Simulation summary

Neutral Va_V in Al23V4 in P63/mmc (under V-rich growth conditions, 2a site at x = 0, y = 0, z = 0) was studied in r²SCAN, where its defect formation energy without geometry optimisation equals 2.36 eV and its change in net magnetic moment equals 0.0 μ_B.
Vac_In in InSiTe in R-3m was studied in HSE06, where its ε(0/-) − Ev equals 0.12 eV and its Ec − ε(0/-) equals 0.78 eV.